Simulation summary

DFT-r2SCAN run on Na2BaAgCd2P3 (C2221) finished: ratio of r2SCAN's gap to the mean electron mass = 5.6 eV/mₑ